Task: estimate the GGA-PBE result for tetragonal ordered Sc0.5Al0.5N (P4/mmm, #123) (+1.6% biaxial strain in the (110) plane).
Answer: mean atomic volume 10 Å³/atom